[r2SCAN+SOC] cesium palladium platinum hydride (Cs₄PdPtH₄) (No. 65): volume = 27 Å³/atom
[SevenNet-0 (machine-learned potential)] SrYIn4 (I-4m2): volume = 30 Å³/atom
[r2SCAN meta-GGA] Cr3MnSn2 (P4mm) (remark: without LO-TO splitting): highest zone-center phonon frequency = 335 cm-1
[rVV10] BeCd2Zn3Te6 (P3m1): volume = 31 Å³/atom